Task: estimate the r2SCAN result for an O atom (bonded to 2 In and 2 Ga; 3.05 Å from the defect) at an O vacancy (charge 0; the missing O was bonded to 3 Ga; nearest metals Ga at 1.5 Å, Ga at 1.6 Å, Ga at 2.4 Å, In at 3.4 Å and Ga at 3.4 Å) in amorphous oxide of In and Ga in the atomic ratio 1:1 (remark: not checked against measurements; a learned potential made the glass; with the core hole its sign may differ).
Answer: initial-state O 1s binding energy relative to the average for oxygen in the defect-free film 0.12 eV and O 1s binding energy shift in the initial-state approximation, relative to the same atom without the defect -0.07 eV

Q: What does r2SCAN give for an O atom (bonded to 2 In and 1 Zn; 2.87 Å from the defect) at interstitial H (charge -1; as H on metal; nearest metals Zn at 1.6 Å, In at 1.8 Å, Zn at 2.3 Å, Zn at 3.3 Å and In at 3.4 Å) in amorphous In-Zn oxide (In:Zn = 1:2) (remark: not checked against measurements; a learned potential made the glass; usually not the lowest form at this charge; without the cell's charged background, about 0.2 eV higher per unit of positive charge; with the core hole its sign may differ)?
A: The initial-state O 1s binding energy relative to the average for oxygen in the defect-free film is -0.19 eV and the O 1s binding energy shift in the initial-state approximation, relative to the same atom without the defect is -0.11 eV.

Task: estimate the r2SCAN result for an O atom (bonded to 2 Ga; to 3 Ga without the defect; 3.97 Å from the defect) at interstitial H (charge -1; as a hydroxyl; nearest metals Ga at 2.4 Å, Ga at 2.6 Å, Ga at 2.6 Å, Ga at 2.7 Å and Ga at 2.8 Å) in amorphous Ga2O3 (remark: not checked against measurements; a learned potential made the glass; metals trap two of the electrons; includes a lasting rearrangement of the glass; without the cell's charged background, about 0.2 eV higher per unit of positive charge; with the core hole its sign may differ).
Answer: initial-state O 1s binding energy relative to the average for oxygen in the defect-free film -0.47 eV and O 1s binding energy shift in the initial-state approximation, relative to the same atom without the defect -0.28 eV

Task: estimate the r2SCAN result for an O atom (bonded to 1 In and 2 Ga; 3.92 Å from the defect) (the lower in shift of 2 such) at interstitial H (charge +1; as a hydroxyl; nearest metals Ga at 2.4 Å, Ga at 2.5 Å, Ga at 2.5 Å, Zn at 2.6 Å and In at 3.1 Å) in amorphous In-Ga-Zn oxide (In:Ga:Zn = 1:3:2) (remark: not checked against measurements; a learned potential made the glass; without the cell's charged background, about 0.2 eV higher per unit of positive charge; with the core hole its sign may differ).
Answer: initial-state O 1s binding energy relative to the average for oxygen in the defect-free film -0.07 eV and O 1s binding energy shift in the initial-state approximation, relative to the same atom without the defect 0.10 eV

Task: estimate the r2SCAN result for an O atom (bonded to 4 In; 3.02 Å from the defect) at interstitial H (charge -1; as H on metal; nearest metals In at 1.7 Å, Zn at 2.2 Å, Ga at 3.0 Å, In at 3.1 Å and In at 3.5 Å) in non-crystalline In–Ga–Zn oxide with [In]:[Ga]:[Zn] = 10:1:1 (remark: not checked against measurements; a learned potential made the glass; usually not the lowest form at this charge; includes a lasting rearrangement of the glass; without the cell's charged background, about 0.2 eV higher per unit of positive charge; with the core hole its sign may differ).
Answer: initial-state O 1s binding energy relative to the average for oxygen in the defect-free film -0.09 eV and O 1s binding energy shift in the initial-state approximation, relative to the same atom without the defect -0.21 eV

Task: estimate the r2SCAN result for an O atom (bonded to 2 Ga and 1 Zn; 3.33 Å from the defect) at an O vacancy holding one H (charge -1; as H on metal; the missing O was bonded to 4 Zn; nearest metals Zn at 1.8 Å, Zn at 1.8 Å, Zn at 2.0 Å, Zn at 2.2 Å and Ga at 3.1 Å) in amorphous oxide of Ga and Zn in the atomic ratio 1:2 (remark: not checked against measurements; a learned potential made the glass; it may ionize in a larger cell; metals trap two of the electrons, and in HSE06 such forms are almost never as stable as charge +1; without the cell's charged background, about 0.2 eV higher per unit of positive charge; with the core hole its sign may differ).
Answer: initial-state O 1s binding energy relative to the average for oxygen in the defect-free film -0.47 eV and O 1s binding energy shift in the initial-state approximation, relative to the same atom without the defect -0.04 eV

Task: estimate the r2SCAN result for an O atom (bonded to 3 In and 2 Zn; 3.07 Å from the defect) at an O vacancy (charge +2; the missing O was bonded to 4 In and 1 Zn; nearest metals In at 2.3 Å, In at 2.3 Å, Zn at 2.4 Å, In at 2.4 Å and In at 2.5 Å) in amorphous oxide of In and Zn in the atomic ratio 2:1 (remark: not checked against measurements; a learned potential made the glass; without the cell's charged background, about 0.2 eV higher per unit of positive charge; with the core hole its sign may differ).
Answer: initial-state O 1s binding energy relative to the average for oxygen in the defect-free film 0.77 eV and O 1s binding energy shift in the initial-state approximation, relative to the same atom without the defect 0.55 eV

Task: estimate the r2SCAN result for an O atom (bonded to 1 In, 1 Ga and 1 Zn; 3.07 Å from the defect) at an O vacancy with one H 2.6 Å away (charge -1; as H on metal; the missing O was bonded to 2 In and 2 Zn; the metals nearest to the vacant site are In at 1.6 Å, In at 2.0 Å, Zn at 2.2 Å, Zn at 2.3 Å and Ga at 3.4 Å) in amorphous InGaZnO4 of low density (5.24 g/cm³) (remark: not checked against measurements; a learned potential made the glass; metals trap two of the electrons, and in HSE06 such forms are almost never as stable as charge +1; without the cell's charged background, about 0.2 eV higher per unit of positive charge; with the core hole its sign may differ).
Answer: initial-state O 1s binding energy relative to the average for oxygen in the defect-free film -0.55 eV and O 1s binding energy shift in the initial-state approximation, relative to the same atom without the defect -0.04 eV

Task: estimate the r2SCAN result for an O atom (bonded to 3 In; 3.40 Å from the defect) at an O vacancy with one H 2.8 Å away (charge -1; as H on metal; the missing O was bonded to 2 In and 1 Zn; the metals nearest to the vacant site are In at 1.8 Å, Zn at 1.9 Å, In at 2.5 Å, Zn at 2.7 Å and In at 3.6 Å) in amorphous oxide of In and Zn in the atomic ratio 5:1 (remark: not checked against measurements; a learned potential made the glass; it may ionize in a larger cell; metals trap two of the electrons, and in HSE06 such forms are almost never as stable as charge +1; without the cell's charged background, about 0.2 eV higher per unit of positive charge; with the core hole its sign may differ).
Answer: initial-state O 1s binding energy relative to the average for oxygen in the defect-free film -0.57 eV and O 1s binding energy shift in the initial-state approximation, relative to the same atom without the defect -0.08 eV

Task: estimate the r2SCAN result for an O atom (neighbours Zn at 1.86 Å (which has 3 O), Zn at 1.99 Å (4 O), Zn at 2.05 Å (4 O), Zn at 2.08 Å (5 O); 4.0 Å from the defect) at interstitial H (charge -1; as H on metal; nearest metals Zn at 1.6 Å, Zn at 1.7 Å, Zn at 3.1 Å, Zn at 3.5 Å and Ga at 3.5 Å) in amorphous oxide of Ga and Zn in the atomic ratio 1:5 (remark: not checked against measurements; a learned potential made the glass; usually not the lowest form at this charge; includes a lasting rearrangement of the glass; without the cell's charged background, about 0.2 eV higher per unit of positive charge; with the core hole its sign may differ).
Answer: initial-state O 1s binding energy relative to the average for oxygen in the defect-free film 0.06 eV and O 1s binding energy shift in the initial-state approximation, relative to the same atom without the defect 0.55 eV

Task: estimate the r2SCAN result for an O atom (of a hydroxyl; neighbours In at 2.26 Å (which has 6 O), In at 2.37 Å (6 O), In at 2.39 Å (5 O); H at 0.973 Å; 0.97 Å from the defect) at interstitial H (charge -1; as a hydroxyl; nearest metals Zn at 2.6 Å, In at 2.7 Å, Ga at 2.8 Å, In at 2.9 Å and In at 2.9 Å) in non-crystalline In–Ga–Zn oxide with [In]:[Ga]:[Zn] = 5:1:6 (remark: not checked against measurements; a learned potential made the glass; it may ionize in a larger cell; metals trap two of the electrons, and in HSE06 such forms are almost never as stable as charge +1; without the cell's charged background, about 0.2 eV higher per unit of positive charge; with the core hole its sign may differ).
Answer: initial-state O 1s binding energy relative to the average for oxygen in the defect-free film 0.28 eV and O 1s binding energy shift in the initial-state approximation, relative to the same atom without the defect 0.51 eV

Q: What does r2SCAN give for an O atom (bonded to 4 In; 3.08 Å from the defect) at interstitial H (charge +1; as a hydroxyl; nearest metals In at 2.5 Å, In at 2.6 Å, In at 2.7 Å, In at 2.8 Å and In at 2.9 Å) in In2O3 (amorphous) (remark: not checked against measurements; a learned potential made the glass; without the cell's charged background, about 0.2 eV higher per unit of positive charge; with the core hole its sign may differ)?
A: The initial-state O 1s binding energy relative to the average for oxygen in the defect-free film is 0.74 eV and the O 1s binding energy shift in the initial-state approximation, relative to the same atom without the defect is 0.06 eV.

Q: What does r2SCAN give for an O atom (neighbours Zn at 1.94 Å (which has 4 O), Ga at 2.01 Å (5 O), Zn at 2.12 Å (4 O), In at 2.33 Å (6 O); 3.14 Å from the defect) at an O vacancy (charge +2; the missing O was bonded to 2 Ga and 2 Zn; nearest metals Ga at 1.9 Å, Zn at 2.4 Å, Ga at 2.4 Å, Zn at 2.5 Å and Zn at 3.6 Å) in non-crystalline In–Ga–Zn oxide with [In]:[Ga]:[Zn] = 2:1:3 (remark: not checked against measurements; a learned potential made the glass; includes a lasting rearrangement of the glass; without the cell's charged background, about 0.2 eV higher per unit of positive charge; with the core hole its sign may differ)?
A: The initial-state O 1s binding energy relative to the average for oxygen in the defect-free film is 0.55 eV and the O 1s binding energy shift in the initial-state approximation, relative to the same atom without the defect is 0.56 eV.

Q: What does r2SCAN give for an O atom (bonded to 1 In, 1 Ga and 2 Zn; 2.98 Å from the defect) at an O vacancy holding two H (charge 0; as two H on metals; the missing O was bonded to 1 In, 2 Ga and 1 Zn; nearest metals Ga at 2.0 Å, Ga at 2.2 Å, In at 2.3 Å, Zn at 2.8 Å and Ga at 3.4 Å) in non-crystalline In–Ga–Zn oxide with [In]:[Ga]:[Zn] = 2:3:1 (remark: not checked against measurements; a learned potential made the glass; with the core hole its sign may differ)?
A: The initial-state O 1s binding energy relative to the average for oxygen in the defect-free film is 0.04 eV and the O 1s binding energy shift in the initial-state approximation, relative to the same atom without the defect is 0.17 eV.

Task: estimate the r2SCAN result for an O atom (bonded to 3 In; 2.93 Å from the defect) at an O vacancy (charge 0; the missing O was bonded to 2 In and 1 Ga; nearest metals Ga at 1.6 Å, In at 2.0 Å, In at 2.6 Å, In at 3.1 Å and In at 3.4 Å) in amorphous oxide of In and Ga in the atomic ratio 2:1 (remark: not checked against measurements; a learned potential made the glass; with the core hole its sign may differ).
Answer: initial-state O 1s binding energy relative to the average for oxygen in the defect-free film -0.21 eV and O 1s binding energy shift in the initial-state approximation, relative to the same atom without the defect 0.08 eV

Task: estimate the r2SCAN result for an O atom (bonded to 1 Ga and 3 Zn; 3.35 Å from the defect) at interstitial H (charge -1; as a hydroxyl; nearest metals Zn at 2.3 Å, Zn at 2.5 Å, Zn at 2.6 Å, Zn at 2.6 Å and Ga at 2.8 Å) in amorphous Ga-Zn oxide (Ga:Zn = 1:1) (remark: not checked against measurements; a learned potential made the glass; metals trap two of the electrons; without the cell's charged background, about 0.2 eV higher per unit of positive charge; with the core hole its sign may differ).
Answer: initial-state O 1s binding energy relative to the average for oxygen in the defect-free film 0.01 eV and O 1s binding energy shift in the initial-state approximation, relative to the same atom without the defect -0.32 eV

Q: What does r2SCAN give for an O atom (bonded to 3 Ga and 1 Zn; to 2 Ga and 1 Zn without the defect; 3.62 Å from the defect) at interstitial H (charge -1; as a hydroxyl; nearest metals Ga at 2.5 Å, Zn at 2.5 Å, Ga at 2.5 Å, Ga at 2.7 Å and Ga at 2.8 Å) in amorphous oxide of Ga and Zn in the atomic ratio 2:1 (remark: not checked against measurements; a learned potential made the glass; metals trap two of the electrons; without the cell's charged background, about 0.2 eV higher per unit of positive charge; with the core hole its sign may differ)?
A: The initial-state O 1s binding energy relative to the average for oxygen in the defect-free film is 0.34 eV and the O 1s binding energy shift in the initial-state approximation, relative to the same atom without the defect is 0.18 eV.

Task: estimate the r2SCAN result for an O atom (bonded to 1 In and 2 Ga; to 2 In and 1 Ga without the defect; 1.58 Å from the defect) at an O vacancy (charge +2; the missing O was bonded to 2 Ga; nearest metals Ga at 1.9 Å, Ga at 2.7 Å, Ga at 2.8 Å, In at 2.8 Å and Ga at 3.1 Å) in amorphous oxide of In and Ga in the atomic ratio 1:2 (remark: not checked against measurements; a learned potential made the glass; without the cell's charged background, about 0.2 eV higher per unit of positive charge; with the core hole its sign may differ).
Answer: initial-state O 1s binding energy relative to the average for oxygen in the defect-free film -0.20 eV and O 1s binding energy shift in the initial-state approximation, relative to the same atom without the defect -0.09 eV

Q: What does r2SCAN give for an O atom (bonded to 2 In and 1 Ga; 2.77 Å from the defect) at an O vacancy holding two H (charge 0; as two H on metals; the missing O was bonded to 3 Ga; nearest metals Ga at 2.0 Å, Ga at 2.1 Å, Ga at 2.5 Å, Ga at 3.4 Å and In at 3.5 Å) in amorphous In-Ga oxide (In:Ga = 1:5) (remark: not checked against measurements; a learned potential made the glass; with the core hole its sign may differ)?
A: The initial-state O 1s binding energy relative to the average for oxygen in the defect-free film is -0.74 eV and the O 1s binding energy shift in the initial-state approximation, relative to the same atom without the defect is 0.18 eV.

Q: What does r2SCAN give for an O atom (bonded to 2 In and 1 Zn; 2.79 Å from the defect) at an O vacancy holding one H (charge -1; as H on metal; the missing O was bonded to 3 In and 1 Ga; nearest metals Ga at 1.6 Å, In at 1.8 Å, In at 2.3 Å, In at 2.7 Å and In at 3.4 Å) in non-crystalline In–Ga–Zn oxide with [In]:[Ga]:[Zn] = 3:1:1 (remark: not checked against measurements; a learned potential made the glass; metals trap two of the electrons, and in HSE06 such forms are almost never as stable as charge +1; without the cell's charged background, about 0.2 eV higher per unit of positive charge; with the core hole its sign may differ)?
A: The initial-state O 1s binding energy relative to the average for oxygen in the defect-free film is -0.04 eV and the O 1s binding energy shift in the initial-state approximation, relative to the same atom without the defect is 0.14 eV.

Task: estimate the r2SCAN result for an O atom (neighbours Zn at 1.88 Å (which has 4 O), Zn at 1.91 Å (3 O), Zn at 1.97 Å (4 O); 2.32 Å from the defect) at an O vacancy with one H 3.4 Å away (charge -1; as H on metal; the missing O was bonded to 4 Zn; the metals nearest to the vacant site are In at 1.8 Å, Zn at 1.9 Å, Zn at 1.9 Å, Zn at 2.7 Å and Zn at 3.1 Å) in amorphous oxide of In and Zn in the atomic ratio 1:3 (remark: not checked against measurements; a learned potential made the glass; it may ionize in a larger cell; metals trap two of the electrons, and in HSE06 such forms are almost never as stable as charge +1; without the cell's charged background, about 0.2 eV higher per unit of positive charge; with the core hole its sign may differ).
Answer: initial-state O 1s binding energy relative to the average for oxygen in the defect-free film -1.23 eV and O 1s binding energy shift in the initial-state approximation, relative to the same atom without the defect -1.43 eV

Q: What does r2SCAN give for an O atom (bonded to 2 In, 1 Ga and 1 Zn; 3.19 Å from the defect) at an O vacancy (charge 0; the missing O was bonded to 1 In, 1 Ga and 1 Zn; nearest metals Ga at 1.7 Å, Zn at 1.9 Å, In at 2.4 Å, Zn at 3.0 Å and Zn at 3.5 Å) in amorphous In-Ga-Zn oxide (In:Ga:Zn = 4:2:3) (remark: not checked against measurements; a learned potential made the glass; with the core hole its sign may differ)?
A: The initial-state O 1s binding energy relative to the average for oxygen in the defect-free film is 0.43 eV and the O 1s binding energy shift in the initial-state approximation, relative to the same atom without the defect is 0.16 eV.

Task: estimate the r2SCAN result for an O atom (bonded to 1 In and 2 Ga; 3.75 Å from the defect) at interstitial H (charge -1; as a hydroxyl; nearest metals Ga at 2.5 Å, Zn at 2.5 Å, Ga at 2.5 Å, Ga at 2.5 Å and Ga at 2.7 Å) in non-crystalline In–Ga–Zn oxide with [In]:[Ga]:[Zn] = 1:4:1 (remark: not checked against measurements; a learned potential made the glass; metals trap two of the electrons, and in HSE06 such forms are almost never as stable as charge +1; includes a lasting rearrangement of the glass; without the cell's charged background, about 0.2 eV higher per unit of positive charge; with the core hole its sign may differ).
Answer: initial-state O 1s binding energy relative to the average for oxygen in the defect-free film -0.53 eV and O 1s binding energy shift in the initial-state approximation, relative to the same atom without the defect 0.17 eV

Task: estimate the r2SCAN result for an O atom (bonded to 1 In, 1 Ga and 1 Zn; 2.93 Å from the defect) at an O vacancy holding one H (charge +1; as H on metal; the missing O was bonded to 2 Ga and 1 Zn; nearest metals Ga at 1.8 Å, Ga at 1.8 Å, Zn at 2.6 Å, Zn at 3.2 Å and Ga at 3.4 Å) in non-crystalline In–Ga–Zn oxide with [In]:[Ga]:[Zn] = 1:3:6 (remark: not checked against measurements; a learned potential made the glass; without the cell's charged background, about 0.2 eV higher per unit of positive charge; with the core hole its sign may differ).
Answer: initial-state O 1s binding energy relative to the average for oxygen in the defect-free film -0.10 eV and O 1s binding energy shift in the initial-state approximation, relative to the same atom without the defect 0.10 eV